formula & symmetry & case & theory & result \\
\hline
stannite-type CZSiS & - & F on the S site & r2SCAN with HSE06 band edges & (+/−) transition level above the valence band 1.73 eV; (+/−) transition level below the conduction band 0.81 eV \\
Hf$_7$TiO$_{16}$ & P1 & Nb on the Hf site, 1a site at (0.48, 0.48, 0.5) & DD-RSH-CAM & (+/0) donor level above the valence band 4.49 eV; (+/0) donor level below the conduction band 1.44 eV \\
monoammine lithium borohydride & Pnma & C on the N site & DFT-HSE06 & (+/0) donor level above the valence band 3.91 eV; (+/0) donor level below the conduction band 3.47 eV; (0/−) acceptor level above the valence band 5.16 eV; (0/−) acceptor level below the conduction band 2.22 eV \\
indium sesquiselenide & Imm2 & As on the Se site, crystallographic site 4d, (x, y, z) = (0, 0.35, 0.21) & DFT-HSE06 & (0/−) acceptor level above the valence band 0.10 eV; (0/−) acceptor level below the conduction band 1.03 eV \\